Calculated properties

- a parallel bilayer of MgBr2 on GaSe in AbbA AbC stacking, sites lettered from the bottom, anions in capitals, strained to a common lattice: HSE06-D3(BJ) on r²SCAN+rVV10 geometries (remark: not checked against measurements; sensitive to the layer spacing, which this method didn't relax) total energy with respect to AbbA BcA stacking 80.01 meV per unit cell